DFT results

Formula  Symmetry  Functional  Remark  ΔE_mix vs. Immm BaIr2Ga5 and Immm BaRh2Ga5 [meV/atom]
monoclinic Ba2Ir3RhGa10  Cm  r2SCAN+SOC  doubtful: it includes the strain energy of another functional's geometry  -0.343